Calculated properties

Calculations on NiPd5In4 (C2/m) with PET-OMat-S (machine-learned potential) yield a formation energy of -0.29 eV per atom.